{"compound": "AlMe3 adsorbed on fluorinated wurtzite ZnO(0001), with 5.6 bridging F per nm²", "system": "associative (non-dissociative) adsorption at 0.92 nm⁻²", "method": "ωB97M-V//r2SCAN+rVV10", "remark": "not checked against measurements; the slab has an unscreened polarization field; at best metastable, as a reacted form is lower in r2SCAN+rVV10; a bond of the surface opens", "adsorption energy (against half a free Al2Me6 molecule) [eV]": -1.41}
{"compound": "the gas-phase dissociation Cu(allyl) → Cu + allyl", "method": "ωB97M-V//ωB97X-D3(BJ)", "remark": "not checked against measurements", "bond dissociation energy at 0 K [eV]": 1.80}
{"compound": "gas-phase dissociation GaH2(NEtMe) → GaH2 + NEtMe", "method": "CCSD(T)//ωB97X-D3(BJ)", "remark": "not checked against measurements", "bond dissociation energy at 0 K [eV]": 3.55}
{"compound": "a-Al₂O₃ (7.2 OH/nm²)", "system": "reaction C3H9Si* + H2 → C3H10Si + H* at a full inhibitor layer of (diethylamino)trimethylsilane (bound by SiMe3(NEt2) + H* → SiC3H9* + C4H11N; 2.7 per nm²), 1.11 nm² supercell, gas pressure 10 Pa", "method": "transition-state theory on optB88-vdW//r2SCAN+rVV10", "remark": "r2SCAN+rVV10 missed its lab check on layers' densities and losses; one patch of a glass that a learned potential made; the slab has a lower form; with estimated vibrations", "log10 of the net rate per site in s⁻¹, ignoring competing reactions (150 °C)": -25.1, "log10 of the net rate per site in s⁻¹, ignoring competing reactions (250 °C)": -19.8, "log10 of the net rate per site in s⁻¹, ignoring competing reactions (350 °C)": -16.3, "log10 of the net rate per site in s⁻¹, ignoring competing reactions (450 °C)": -13.7}
{"compound": "BCl₃ on the unpassivated, Ti-terminated (111) surface of TiN", "system": "associative (non-dissociative) adsorption at 1.08 nm⁻²", "method": "r2SCAN+rVV10", "remark": "the slab's magnetism is unchecked; the slab's magnetism is probably much exaggerated; at best metastable, as a reacted form is lower in r2SCAN+rVV10", "shortest bond from adsorbate B to surface Ti [Å]": 2.50, "shortest bond from adsorbate Cl to surface Ti [Å]": 2.49, "largest change in B-Cl bond length on adsorption [Å]": 0.149}
{"compound": "the reaction CHC(O)O* + O* → CC(O)O* + OH* on Ru(10-15)", "method": "rev-vdW-DF2", "C-H distance in the transition state (breaking bond) [Å]": 1.46, "H-O distance in the transition state (forming bond) [Å]": 1.28, "magnitude of the transition state's imaginary frequency (rigid slab) [cm-1]": 1656, "net Bader charge on the adsorbate in the transition state [e]": -1.81, "zero-point correction to the forward barrier [eV]": -0.14}
{"compound": "hydroxylated (1̄11) surface of monoclinic HfO₂ with 2.3 terminal and 2.3 bridging OH groups per nm²", "system": "surface Hf atom (bonded to 6 O, and to O of the adsorbate; 1.6 Å below the adsorbate-free surface's top heavy atom) beside intact adsorbed O3, coverage = 0.76/nm2", "method": "r2SCAN on r2SCAN+rVV10 geometries", "Bader charge of Hf (ground state) [e]": 2.67, "Bader charge of Hf (with the core hole, counting its charge) [e]": 2.81}
{"compound": "gaseous AlCl2(NCO)", "system": "name: dichloro(isocyanato)aluminium", "method": "ωB97M-V//ωB97X-D3(BJ)", "remark": "not checked against measurements", "vertical ionization energy [eV]": 11.41, "adiabatic ionization energy [eV]": 10.99, "adiabatic electron affinity [eV]": 1.26, "anion vertical detachment energy [eV]": 2.55}
{"compound": "amorphous In-Ga-Zn oxide (In:Ga:Zn = 2:1:2)", "system": "O atom (bonded to 2 In and 1 Zn; 3.65 Å from the defect) at an O vacancy (charge +2; the missing O was bonded to 1 In, 1 Ga and 1 Zn; nearest metals Zn at 2.3 Å, Ga at 2.7 Å, In at 3.0 Å, In at 3.1 Å and Ga at 3.4 Å)", "method": "r²SCAN", "remark": "such values missed their lab check; a learned potential made the glass", "quadrupole coupling C_Q of ¹⁷O [MHz]": 4.05, "field-gradient asymmetry η": 0.21}
{"compound": "cadmium sulfide", "space_group": "P6₃mc", "system": "extrinsic stacking fault on (0001), with a periodicity of 51 Å", "method": "HSE06 on r2SCAN geometries", "theoretical band gap narrowing [eV]": 0.038, "valence band edge relative to the perfect crystal's [eV]": 0.013, "conduction band edge relative to the perfect crystal's [eV]": -0.024, "theoretical band gap without the fault [eV]": 2.194}
{"compound": "aqueous oxidation of the Si-H bond of Si-H on the dimer of a nine-atom cage cut from Si(100) and capped with H (a cluster model of silicon) by peracetic acid", "system": "single-step oxidation in 1 M etchant, 3 extra water molecules treated explicitly", "method": "LC-ωPBE-D3(BJ)/SMD//B3LYP-D4", "remark": "this method missed its lab check; B3LYP-D4 and ωB97M-V disagree, so the saddle may be misplaced", "Gibbs energy barrier at 25 °C (largest rise from the reactants or any minimum reached first) [kJ/mol]": 159.6, "log10 of the Eyring rate per bond in s⁻¹ (25 °C, 1 mol/L of etchant)": -15.2}
{"compound": "H-terminated Si(001)-(2×1) except at the reaction site", "system": "reaction Si2H6(g) → SiH3* + SiH3* (dissociative adsorption; SiH3 goes to the Si atom and SiH3 to the C atom) at the two atoms of one dimer (bare Si and bare C), slab model with a 2.36 nm² lateral cell", "method": "transition-state theory on ωB97M-V//r2SCAN+rVV10 with a CCSD(T) cluster correction", "remark": "r2SCAN+rVV10 missed its lab check on barriers", "log10 of the rate of crossing the barrier in s⁻¹ (from the gas at 1 Torr, per free site, 400 °C)": 0.3, "log10 of the rate of crossing the barrier in s⁻¹ (from the gas at 1 Torr, per free site, 600 °C)": 0.6, "log10 of the rate of crossing the barrier in s⁻¹ (from the gas at 1 Torr, per free site, 800 °C)": 0.9, "log10 of the rate of crossing the barrier in s⁻¹ (from the gas at 1 Torr, per free site, 1000 °C)": 1.1, "log10 of the rate constant of crossing the barrier in s⁻¹ (from the adsorbed state, 400 °C)": 7.0, "log10 of the rate constant of crossing the barrier in s⁻¹ (from the adsorbed state, 600 °C)": 8.1}
{"compound": "gas-phase reaction BMe2(NiPr2) → BMe2 + NiPr2", "method": "ωB97M-V//PBE0-D3(BJ)", "remark": "not checked against measurements", "bond dissociation enthalpy at 298 K [kJ/mol]": 503.6, "Gibbs energy of reaction at 298 K and 1 bar [kJ/mol]": 439, "Gibbs energy of reaction at 500 K and 1 bar [kJ/mol]": 395, "Gibbs energy of reaction at 700 K and 1 bar [kJ/mol]": 352}
{"compound": "an adatom of Ru on free-standing monolayer 2H-WSe2", "method": "r2SCAN+rVV10", "remark": "the same atoms are lower as another defect; not checked against measurements", "formation energy when neutral (from hcp Ru) [eV]": 4.49}
{"compound": "amorphous In-Ga-Zn oxide (In:Ga:Zn = 5:1:6)", "system": "O atom (neighbours In at 2.11 Å (which has 5 O), In at 2.24 Å (6 O), In at 2.25 Å (5 O), In at 2.26 Å (5 O); 3.46 Å from the defect) at interstitial H (charge -1; as H on metal; nearest metals In at 1.9 Å, In at 2.0 Å, In at 2.2 Å, Zn at 2.9 Å and In at 3.5 Å)", "method": "LAK on r2SCAN geometries", "remark": "such values missed their lab check; a learned potential made the glass; usually not the lowest form at this charge; includes a lasting rearrangement of the glass", "quadrupole coupling C_Q of ¹⁷O [MHz]": -2.02, "field-gradient asymmetry η": 0.85}
{"compound": "Zn-site Hf with added H close to the a-Al₂O₃/a-InGaZn₄O₇ interface", "system": "in the amorphous InGaZn₄O₇, 2.3 Å away from interface 1", "method": "r²SCAN", "remark": "one site in one model; not checked against measurements", "binding energy (positive if bound) relative to interstitial H 6.9 Å into the amorphous InGaZn4O7 (Fermi level at the VBM of amorphous InGaZn4O7) [eV]": -0.68, "binding energy (positive if bound) relative to interstitial H 6.9 Å into the amorphous InGaZn4O7 (Fermi level at mid-gap of amorphous InGaZn4O7) [eV]": -0.68, "binding energy (positive if bound) relative to interstitial H 6.9 Å into the amorphous InGaZn4O7 (Fermi level at the CBM of amorphous InGaZn4O7) [eV]": -0.68}